Computed values

F-terminated Si(100)-(2×1), one F per dimer atom, etch step (*Si)SiF3 + *Si-F → *Si + *Si + SiF4(g) (SiF4 leaving, with a neighbour's F; once the site has reacted with 2 F2), 1.18 nm² cell / RPBE//r²SCAN+rVV10 (remark: not checked against measurements) / reaction energy to the adsorbed products, before desorption: -0.15 eV
gas-phase EI fragmentation pathway HfOCl + e⁻ → HfO + Cl⁺ + 2e⁻ / ωB97M-V//ωB97X-D3(BJ) (remark: not checked against measurements) / 0 K thermochemical threshold energy: 17.16 eV
amorphous HfO2 surface bearing 6.7 OH groups per nm², reaction O-[C4H12NSi]* + Hf(OtBu)4 → O-Hf(OtBu)3* + [C4H12NSi]OtBu (Hf(OtBu)4 = tetrakis(tert-butoxo)hafnium) at a full inhibitor layer of bis(dimethylamino)dimethylsilane (bound by SiMe2(NMe2)2 + H* → SiC4H12N* + C2H7N; 1.7 per nm²), less one molecule per cell,, 1.19 nm² cell, gas at 10 Pa / transition-state theory on r²SCAN+rVV10 (remark: not checked against measurements; crowded by its periodic images; from a constrained structure, not a true saddle; one patch of a glass that a learned potential made; with estimated vibrations) / log10 of the attempt frequency for reaction from the adsorbed state in s⁻¹ at 250 °C: 9.5 / base-10 logarithm of the unimolecular rate constant from the adsorbed state in s⁻¹ at 250 °C: -2.2
Ni2Al3 in P-3m1, stoichiometric crystal / RPBE + transition-state theory with r²SCAN vibrations (remark: the same calculation in r2SCAN missed its lab check on diffusion in compounds; leaves out a mechanism that could be faster; a lower path may exist) / local Arrhenius slope −k_B ∂ln D/∂(1/T) at 300 °C for net-transport, non-tracer D of whole formula units along c: 3.45 eV / base-10 logarithm of the formula-unit diffusion coefficient for net, non-tracer transport parallel to c, in cm²/s, at 100 °C: -46.7 / base-10 logarithm of the formula-unit diffusion coefficient for net, non-tracer transport parallel to c, in cm²/s, at 300 °C: -30.4 / base-10 logarithm of the formula-unit diffusion coefficient for net, non-tracer transport parallel to c, in cm²/s, at 400 °C: -25.9